When iron aluminum silicide (FeAlSi) (Fdd2, No. 43) (elements: Al and Fe) is calculated with r2SCAN, the lowest Al–Fe antisite pair formation energy is 2.20 eV.